DFT results

CH3CHCCCH2/RuSi(110) (CsCl-type, Ru/Si-terminated) / detailed balance with unit sticking on rev-vdW-DF2 (remark: this method missed its lab check on binding energies) / log₁₀ of the desorption rate coefficient in s⁻¹ at 200 °C: -5.7 / log₁₀ of the desorption rate coefficient in s⁻¹ at 300 °C: -1.2 / log₁₀ of the desorption rate coefficient in s⁻¹ at 400 °C: 1.8
amorphous mixed oxide of indium, gallium and zinc in the atomic proportions 3:1:2, In atom (with a share of the trapped electrons; neighbours O at 2.17, 2.19 and 2.24 Å; nearest metal Zn at 3.09 Å; 2.58 Å from the defect) at interstitial H (charge -1; as a hydroxyl; nearest metals Ga at 2.4 Å, In at 2.6 Å, In at 2.7 Å, Zn at 3.3 Å and In at 3.6 Å) / HSE06 ΔSCF on r2SCAN geometries (remark: not checked against measurements; a learned potential made the glass; it may ionize in a larger cell; metals trap two of the electrons, and in HSE06 such forms are almost never as stable as charge +1; without the cell's charged background, about 0.2 eV higher per unit of positive charge) / In 3d core-level shift (CLS) from the mean In binding energy in the pristine film: -1.31 eV
cubic elemental rhodium in Fm-3m, free-standing (110) slab, 1.21 nm thick,, 9 atomic layers / PBEsol on rescaled r2SCAN geometries (remark: functionals differ widely on its moments) / largest atomic moment, m_max: 0.00 μB
a Si vacancy near the interface of Si4O5N2 on Si(001), 1.8 Å into the Si from interface 2, at a site bonded to 4 Si / TASK (remark: one site in one model; shallow levels aren't counted; includes a wider rearrangement of the stack) / q(EF = E_VBM), Si: 0.00 e / stable charge state with the Fermi level at the conduction band minimum of Si: -1 e
AlMe2Cl adsorbed on bare tetragonal SrTiO3(001), SrO-ended, coverage 0.83 per nm², intact / ωB97M-V//r2SCAN+rVV10 (remark: not checked against measurements; the real surface's reconstruction is left out; counts from the monomer, though the vapour can be largely dimers) / energy of adsorption, negative when adsorption is favorable: -3.72 eV
Si32P4O74 model of phosphosilicate glass with one phosphorus atom per eight silicon atoms, one triplet O2 molecule, at one cell's lowest site, centred 3.09 Å from the nearest atom of the undisturbed glass, closest contact O to O 3.09 Å / r2SCAN+rVV10 (remark: not checked against measurements; the glass is a bond-switching model; the search can miss sites where the gas takes an electron or reacts) / incorporation energy E_inc (free-gas reference, negative means bound): -0.31 eV / solution-energy zero-point correction ΔE_ZPE: 0.02 eV
gas-phase dissociation AlMe2(AsH3) → AlMe(AsH3) + CH3 / r2SCAN-D4//ωB97X-D3(BJ) (remark: not checked against measurements) / bond strength (BDE, 0 K): 2.26 eV
monoclinic hafnium(IV) oxide in P21/c, (In_Hf–C_O) defect complex, charge +3, at a 3-fold site of O, C1 symmetry / HSE06 at r2SCAN's lattice (remark: the structure may be metastable in r2SCAN) / average C–O bond length over 3 bonds to the defect C: 1.412 Å
Zn-doped wurtzite BeO with Zn on 33.3% of cation sites, stress-free, one quasi-random Be32Zn16O48 cell / HSE06 (remark: not checked against measurements) / piezoelectrically stiffened longitudinal sound velocity along the c axis: 8.87 km/s
chlorinated α-Al2O3(0001), with 5.1 terminal Cl and 5.1 bridging OH per nm², etch step *AlCl + *OH + HF(g) + HF(g) → *AlCl-F + HF(g) + H2O(g) (HF turning OH into H2O, with a second HF as the proton's relay), 1.37 nm² cell / r2SCAN+rVV10 (remark: not checked against measurements; the product is barely a minimum) / reaction energy from separated reactants to adsorbed products: 0.31 eV
wurtzite GaN alloyed with Li and Zr at 12.5% and 25% of the cation sites, respectively, stress-free, one quasi-random Ga30Zr12Li6N48 cell / r2SCAN+rVV10 / average Born effective charge of Ga perpendicular to the c axis: 2.76 e / mean Z*33 of Ga (3 ∥ c): 2.91 e / average Born effective charge of Li perpendicular to the c axis: 0.95 e / mean Z*33 of Li (3 ∥ c): 1.04 e / average Born effective charge of Zr perpendicular to the c axis: 3.87 e / mean Z*33 of Zr (3 ∥ c): 4.41 e
cubic cobalt monoaluminide in Pm-3m, V_Co–C complex, C next to 1 Co and 4 Al, including the vacancy's formation, C taken from CH4 with release of H2, removed Co referred to the pure element / r2SCAN+rVV10 on rescaled r2SCAN geometries (remark: not checked against measurements; run without spin, though r2SCAN would give the crystal moments) / dissolution energy neglecting zero-point vibrations: 5.66 eV / ΔE_sol (with r2SCAN ZPE correction): 5.08 eV
Ruddlesden-Popper-type Sr3Ti2O7, (001) film at 0% biaxial strain, space group I4/mmm, the ideal Ruddlesden-Popper cell's axes a ≤ b, single domain at 0 K and fixed strain / PBEsol (remark: the same calculation in r2SCAN+rVV10 missed its lab check) / directionally averaged static relative permittivity εr: 139 / out-of-plane static dielectric constant: 29.4 / a-axis static dielectric constant: 194 / static relative permittivity along the b axis: 194 / static permittivity εc: 29.4
6-atom Co cluster on the Cu(111) surface, unreacted with the surface / r2SCAN+rVV10 (remark: this method missed its lab check) / energy of the heaped or upright form less the flat-lying form: 0.25 eV
hydroxylated (001) face of anatase-phase TiO2 bearing 4.7 terminal OH groups per square nanometer, Cl atom (in Cl3Ti; bonded to Ti; one of 2 alike) of the adsorbed product of the step O-H* + TiCl4 → O-TiCl3* + HCl, coverage 0.78 per nm² / r2SCAN ΔSCF on r2SCAN+rVV10 geometries (remark: not checked against measurements; the real surface's full reconstruction is left out; the product may have lower forms) / Cl 2p3/2 binding energy minus that of Cl bonded to Ti in gaseous TiCl4: -2.07 eV / initial-state component of the Cl 2p3/2 binding energy shift with respect to Cl bound to Ti in gaseous TiCl4: -0.92 eV / Cl 2p3/2 final-state shift (screening part only) vs. Ti-bonded Cl in TiCl4(g): -1.15 eV
loss of one H atom from adsorbed C2H5 to the Co(0001) surface, leaving CH3CH* and H* / RPBE//rev-vdW-DF2 / intrinsic activation energy of the surface step, from the adsorbed reactant: 0.45 eV